Computed values

## In2AlP3 (space group P3m1)
SevenNet-l3i5+D3(BJ) (machine-learned potential) results
average volume per atom: 24 Å^3/atom